r2SCAN+D4 run on monoclinic Cs4AgAuPAs (#8) (remark: doubtful: it includes the strain energy of another functional's geometry) finished: mixing energy relative to Cs4Ag2PAs and Cs4Au2PAs in the Amm2 structure = -1.107 meV/atom